Formula, Space group, Case, Theory, Remark, Magnetization M [μ_B/atom], measured
Mo₄MnGaSe₈, F-43m, -, DFT (LDA), doubtful: the smearing may have much effect on the result, 0.3, -
Pu₂SOF₂, P-4m2, "100% unlike-species pairs, P-4m2 ordering", DFT (r2SCAN), -, 1.7, -
Mn₂Fe₃Al₄, P-3m1, under 12 GPa pressure, DFT-PBEsol, -, 0.6, -
CoFe3PdNi3, Imm2, -, DFT (r2SCAN), -, 1.6, -
VMnIrRh, Pmmm, (001) in-plane biaxial strain of +1.5%, DFT-PBEsol, doubtful, 0.4, -
Mo2AuSe4, Fd-3m, -, hybrid DFT (HSE06), not the ground state, 0.7, -
Ni3AuC, Pm-3m, -, WC, -, 0.0, -
LaNiNb₂O₇F, P4/mmm, -, AM05, -, 0.2, -
W2VSnSe8, P3m1, -, rev-vdW-DF2, -, 0.1, -
InFeGaF₆, C2, parallel magnetic moments, DFT-PBEsol, -, 0.4, -
Mn2Fe3Pt5, P4/mmm, -, WC, not the ground state, 1.8, -
CrCoPt₆, P4mm, (001) in-plane biaxial strain of +1%, HSEsol, -, 0.0, -
PbMn2STe2, Imm2, -, hybrid DFT (HSE06), not the ground state, 1.7, -
La₂NiAlO₆, R-3, -, TASK, -, 0.1, -
copper(II) hexafluorosilicate (CuSiF₆), P-31c, -, LDA+U, -, 0.1, -
Sr₂Ni₄Si₃, I-4m2, constrained to the Sr₂Pt₄Si₃ lattice, DFT (LDA), -, 0.1, -
Mn₃Ge, P6₃/mmc, -, EV93, -, 1.2, "Mn3Ge (D0_22, I4/mmm): saturation moment per atom = 0.23 μB (298 K, composition Mn3.4Ge)"
dicobalt boride (Co₂B), I4/mcm, -0.5% axial strain in the [110] direction, HSE12s, doubtful: it relaxed to a cell whose proportions differ from the given one's by over 8%, 1.4, unstrained Co2B (I4/mcm): saturation moment per atom = 0.507 μB (printed per 3d atom)
CrFe₂Ni₉, P4/mmm, -, OFR2, -, 1.1, -
Ba₃Ni₂O₆, I4/mmm, (100) in-plane biaxial strain of -0.8%, DFT-PBEsol, -, 0.2, -
KNp₂Te₆, Immm, (001) in-plane biaxial strain of +2%, r2SCAN+SOC, "doubtful: the k-mesh, or the interpolation on it, may be too coarse", 0.7, -
MgAg₂MnO₄, P2/m, (001) in-plane biaxial strain of -0.75%, N12, -, 0.4, -
Fe₂ZnSi, P4/mmm, -, vdW-DF2, -, 0.3, -
Bi₂FeScO₆, P4/mmm, -, DFT (LDA), -, 0.2, -
Sn₂CrTe₂F₂, P-4m2, (001) in-plane biaxial strain of +4.5%, DFT-PBEsol, not the ground state, 0.0, -
Fe4CoNi15, P4/mmm, at 6 GPa, r2SCAN+rVV10, -, 1.3, -
Tl4MnSnF12, R-3m, at 8 GPa, DFT (r2SCAN), -, 0.2, -
Co₇Ga₃, C2/m, -, DFT (LDA), -, 0.7, -
CsMnSb, P4/nmm, -, PBEsol+SOC, -, 0.0, -
Ca₂IrGaO₆, C2/m, "+1.5% (010) biaxial strain, out-of-plane dimension fixed", DFT-PBEsol, -, 0.2, -
TiCo2, I41/amd, -, DFT (r2SCAN), doubtful, 0.4, -
CrPt4, I4/m, -, DFT-PBEsol, not the ground state, 0.2, -